DFT results

At the r2SCAN+rVV10 level, the removal of one surface atom as GaF3(g) on initially bare GaAs(110), after adsorbing 2.2 HF per nm² (1.35 nm² cell) (remark: not checked against measurements; an upper bound) shows an energy of removal at the most favourable site found, using surface ligands where any are needed of 3.41 eV.
According to LAK on r2SCAN geometries, an O atom (bonded to 2 In, 1 Ga and 1 Zn; 3.46 Å from the defect) at an O vacancy (charge 0; the missing O was bonded to 1 Ga and 3 Zn; nearest metals Ga at 1.6 Å, Zn at 1.8 Å, Zn at 1.8 Å, Zn at 3.1 Å and Ga at 3.4 Å) in a-InGaZnO4 (cooling rate 3 K/ps) (remark: such values missed their lab check; a learned potential made the glass) has a ¹⁷O C_Q of -1.94 MHz.
According to transition-state theory on optB88-vdW//r2SCAN+rVV10, the reaction Hf(NMe2)4 → Hf(NMe2)3* + NMe2* (Hf(NMe2)4 = tetrakis(dimethylamido)hafnium) at a full inhibitor layer of butylphosphonic acid (bound by BuPO3H2 → PC4H10O3* + ½ H2; 5.9 per nm²), less one molecule per cell, on bare Mo(110) (1.54 nm² cell, gas at 10 Pa) (remark: not checked against measurements; a structure isn't fully relaxed; a surface atom is drawn up, over an unknown barrier; from a constrained structure, not a true saddle; the final products' energy is unknown; the inhibitors move aside, over an unknown barrier; the reference layer relaxed to a lower form; with estimated vibrations) has a log10(net TOF / s⁻¹) at 150 °C, without competing reactions of -108.0, a log10(net TOF / s⁻¹) at 250 °C, without competing reactions of -88.6 and a log10(net TOF / s⁻¹) at 350 °C, without competing reactions of -75.4.
At the r2SCAN+rVV10 level, an m-HfO2 (-101) slab in vacuum (P21/c, 10 cation layers) (bare surfaces) (remark: not checked against measurements) shows an effective coordination number (ECN) in cation layer 1 from the surface, top and bottom averaged of 5.0, an effective coordination number (ECN) in cation layer 2 from the surface, top and bottom averaged of 6.8, an effective coordination number (ECN) in cation layer 3 from the surface, top and bottom averaged of 6.7, an effective coordination number (ECN) in cation layer 4 from the surface, top and bottom averaged of 6.8 and an effective coordination number (ECN) in cation layer 5 from the surface, top and bottom averaged of 6.8.
At the r2SCAN meta-GGA level, H_{i} in alpha-Ti (at the energy minimum of the migration path) (remark: a rival form or path lies close; the same calculation in PBEsol missed its lab check) shows a lowest principal value of the force dipole tensor (positive when it dilates the crystal) of 1.1 eV, a P_2, elastic dipole tensor eigenvalue with P_1 ≤ P_2 ≤ P_3 (positive for expansion) of 1.1 eV and an elastic dipole tensor, max. principal value (> 0 for expansion) of 1.3 eV.
According to r2SCAN on HSE06 geometries, Mg on Si's site next to a vacancy of Si in 4H-SiC (P63mc) (4H polytype, charge +1, spin 3/2, on the quasi-cubic site of Si and the quasi-cubic site of Si, about C1 symmetry, nucleus: C with 3 Si at 1.85 to 1.87 Å and 1 Mg at 2.20 Å, 3.06 Å from the atom with the most spin) (remark: a state with opposed spins is lower; the ground state is unsure; in a test radical the isotropic part was over 25% off the all-electron value) has a ¹³C isotropic hyperfine parameter a_iso of 28.8 MHz and an axial component b of the carbon-13 hyperfine tensor (A∥ = a + 2b) of 16.0 MHz.
According to PBE0-D3(BJ)//ωB97X-D3(BJ), the gas-phase dissociative electron attachment e⁻ + Zr(NH2)(NMe2) → Zr(NMe2) + NH2⁻ (remark: not checked against measurements; a ground state's spin is unsure) has a thermochemical threshold at 0 K of 3.79 eV.
At the LAK on r2SCAN geometries level, a Zn atom (neighbours O at 1.91, 1.94, 1.96 and 2.04 Å; nearest metal Zn at 3.13 Å; 2.82 Å from the defect) at an O vacancy holding two H (charge +1; as two H on metals; the missing O was bonded to 2 Ga and 1 Zn; nearest metals Ga at 1.7 Å, Zn at 1.8 Å, Ga at 2.9 Å, Zn at 3.5 Å and Zn at 3.5 Å) in non-crystalline Ga-Zn oxide of metal composition Ga:Zn = 1:5 (remark: a learned potential made the glass; the isotropic part lacks core polarization; this form is never the stable one in HSE06) shows an isotropic value of the ⁶⁷Zn hyperfine A tensor of -6.0 MHz, a principal ⁶⁷Zn hyperfine coupling constant of smallest magnitude of -5.8 MHz, an intermediate-magnitude principal value of the ⁶⁷Zn hyperfine tensor of -6.1 MHz and a largest-magnitude principal value of the ⁶⁷Zn hyperfine tensor of -6.2 MHz.
According to transition-state theory on r2SCAN+rVV10, the reaction Si-O + H2O → Si-OH + H-O of one molecule with one Si-O bond in ZrSiO4 (amorphous) (at one 1.67 Å bond of the attacked SiO4 unit, selected for low transition-state energy, the leaving O bound to 1 Si and 2 Zr at 98° and 105° from the bond) (remark: not checked against measurements; a learned potential made the glass; other bonds change too; may be several orders of magnitude too high; the search is unsure in glasses with a metal; includes the molecule's move from another atom, where it may react more easily; rough, as the saddle's unstable mode wasn't resolved; no tunnelling or back reaction) has a log10 of the rate constant in s⁻¹ from the pre-reaction complex at 25 °C of 1.4.
At the scalar-relativistic r2SCAN level, an isolated pair of neutral C and Sc atoms (lowest electronic state found, relative to the separate atoms) (remark: not checked against measurements) shows an interaction energy at a separation of 1.4 Å of -1.285 eV and an interaction energy at a separation of 1.5 Å of -2.581 eV.
According to r2SCAN+rVV10, one Re atom on free-standing monolayer h-BN with a single B vacancy whose 3 rim atoms are replaced by O (remark: not checked against measurements; the top is a crossing of two electronic states; assumes that the spin changes freely) has an activation energy for penetration of the sheet from its lowest-energy site of 2.02 eV.
At the HSE06 ΔSCF on r2SCAN+rVV10 geometries level, a C atom (in C4H10Ga; bonded to 2 H, C and Ga; one of 2 alike) of reacted GaEt3 (split into C4H10Ga (on Si) and C2H5 (on Si)) on bare Si(100) slab with p(2×2) dimer buckling (surface concentration Γ = 0.85 nm⁻²) (remark: its lab check passed, but had no case like this; other products may be lower) shows a C 1s core ionization energy (relative to the vacuum level of the surface with no adsorbate, calibrated using one experimental peak) of 288.74 eV.
At the transition-state theory on r2SCAN+rVV10 level, the reaction AlCl3 → AlCl2* + Cl* on clean tungsten (110) surface (A = 1.13 nm², P = 10 Pa) (remark: this method missed its lab check on sticking probabilities; an upper limit; no saddle was found) shows a log10(net TOF / s⁻¹) at 150 °C, without competing reactions of 4.3, a log10(net TOF / s⁻¹) at 250 °C, without competing reactions of 4.3, a log10(net TOF / s⁻¹) at 350 °C, without competing reactions of 4.3 and a log10(net TOF / s⁻¹) at 450 °C, without competing reactions of 4.2.
At the DFT-LDA level, the AbC/AcB structure of antiparallel (AP) bilayer ZrSe2 (stacking listed bottom to top, anions in uppercase, under an out-of-plane electric field D/ε0, positive pointing up, fixed atomic positions) (remark: not checked against measurements; rough where the gap nearly closes) shows an α_⊥/(ε_0A) (electronic polarizability normalized by area A, slope of potential step vs. field) of 10.72 Å.
According to one-shot HSE06 on r2SCAN+rVV10 orbitals and geometries, a free-standing (112) film of 3 cation layers cut from tetragonal (P42/nmc) Hf0.5Zr0.5O2 (indexed on a 3.6 × 3.6 × 5.2 Å cell, Hf and Zr in alternate planes, bare, held to its symmetry) (remark: not checked against measurements; keeps its phase only while its symmetry is held; the k-mesh can miss a band edge) has an average ionization potential of the two surfaces of 6.71 eV, an electron affinity averaged over both surfaces of 1.69 eV and a calculated VBM–CBM gap (counting any surface states) of 5.02 eV.
At the RPBE//r2SCAN+rVV10 level, the removal of one surface atom as Cu(g) on bare Cu(111) following chlorine adsorption, 13.7 × 10¹⁴ cm⁻² Cl added (0.66 nm² surface cell) (remark: not checked against measurements; a rebuilt layer, which a real surface needn't reach; an upper bound) shows an energy of removal at the most favourable site found, using surface ligands where any are needed of 4.11 eV.
According to HSE06 ΔSCF on r2SCAN+rVV10 geometries, an N atom (in C8H25N4Sn; bonded to H, 2 C and Sn) of reacted Sn(NMe2)4 (turned into C8H25N4Sn (with H from the slab, on O)) on OH-terminated amorphous SiO2 (4.1 OH nm⁻²) (surface concentration Γ = 0.69 nm⁻²) (remark: its lab check passed, but had no case like this; one small patch, and a learned potential made the glass; the surface is metastable, as it has a lower form; other products may be lower) has a N 1s core ionization energy (relative to the vacuum level of the surface with no adsorbate, calibrated using one experimental peak) of 405.93 eV.
At the B2GP-PLYP-D3(BJ)//ωB97X-D3(BJ) level, the gas-phase dissociative ionization e⁻ + PH2(OEt) → PH(OEt)⁺ + H + 2 e⁻ (remark: not checked against measurements) shows a thermochemical threshold at 0 K of 10.88 eV.
At the rev-vdW-DF2 level, the loss of one H atom from adsorbed CH2NCCH to the Ru(10-11) surface, leaving CHCNCH* and H* (remark: not checked against measurements) shows a reaction energy with each species adsorbed separately of 0.11 eV.
According to r2SCAN meta-GGA, wurtzite ZnO alloyed with Li and Sc at 4.17% and 4.17% of the cation sites, respectively (zero stress, one Zn44Li2Sc2O48 special quasirandom structure (SQS), single-domain) (remark: the same calculation in r2SCAN+rVV10 missed its lab check) has a piezoelectric modulus d33 of 13.7 pm/V, a piezoelectric modulus d31 of -6.5 pm/V, a piezoelectric modulus d15 of -12.6 pm/V and a d33,f of a substrate-clamped film along the c axis of 6.71 pm/V.
At the RPBE + transition-state theory with r2SCAN vibrations level, the Si surface vacancy on MnP-structured IrSi(010) with mixed Ir–Si termination (surface reconstruction not considered) (remark: the same calculation in r2SCAN missed its lab check on pure metals' adatoms; the perfect crystal would probably distort at 0 K; a lower path may exist; this ideal face wouldn't be stable in equilibrium; the crystal distorts easily, so it may depend on the cell; may not be converged with the cell's size) shows a log10 [δ_sD_s (cm³/s)] across [100], 100 °C, stoichiometric compound of -30.9, a log10 [δ_sD_s (cm³/s)] across [100], 300 °C, stoichiometric compound of -23.2 and a log10 [δ_sD_s (cm³/s)] across [100], 400 °C, stoichiometric compound of -21.1.
At the ωB97M-V//PBE0-D3(BJ) level, the gas-phase reaction WCp2H2 + H2O → WCpH2(OH) + CpH (remark: not checked against measurements) shows a molar enthalpy of reaction, Δ_rH_m, at 298 K of 146.0 kJ mol⁻¹, a Gibbs free energy change of the reaction at 298 K and 1 bar of 129 kJ mol⁻¹, a Gibbs free energy change of the reaction at 500 K and 1 bar of 117 kJ mol⁻¹ and a Gibbs free energy change of the reaction at 700 K and 1 bar of 105 kJ mol⁻¹.
At the DD-PBE0 level, a molecule of O2 occupying an interstice in an amorphous oxide of In and Ga in the atomic ratio 1:5 (void-adjacent site where it sits as triplet O2 in charge state 0, one O not bonded to any metal, the other bonded to Ga at 2.34 Å) (remark: a learned potential made the glass; not checked against measurements, and a related check on crystals missed; one site in one model) shows a (-2/0) charge transition level below the CBM of 1.57 eV, a (-1/0) charge transition level below the CBM of 1.96 eV and a (-2/-1) charge transition level below the CBM of 1.18 eV.
According to r2SCAN with semicore states, a Zn atom (bonded to 4 O at 1.92 to 2.15 Å) in non-crystalline In-Zn oxide of metal composition In:Zn = 1:3 (pristine structure from quench run 3) (remark: such values missed their lab check; a learned potential made the glass) has a zinc-67 quadrupolar coupling C_Q of -26.0 MHz.